Computed values

- ReCoS4 [Cmmm, #65]: r2SCAN (remark: doubtful) energy of formation -0.26 eV per atom
- Ta4SeS11 [Pm, #6], +1% biaxial strain in the (010) plane: r2SCAN+D3(BJ) lattice constant a 9.563 Å, lattice constant b 3.386 Å, lattice constant c 9.920 Å, density 6.245 g/cm³, mean distance to the nearest neighbour 2.475 Å, shortest distance from Se to its first shell of neighbours 2.476 Å
- AuSnBi [P-43m]: TM (remark: doubtful) density of states within about 0.4 eV of the Fermi level 0.482 states/eV per atom
- AlCu3Ag4 [I4/mmm, #139], on the lattice of Pt4Cu3Al: OFR2 density of states within about 0.2 eV of the Fermi level 0.304 states/eV per atom